Simulation summary

At the HSE06 level, AgCuHgSiSe₄ [I4̄] shows a theoretical minimum vertical gap between the valence and conduction bands of 0.86 eV.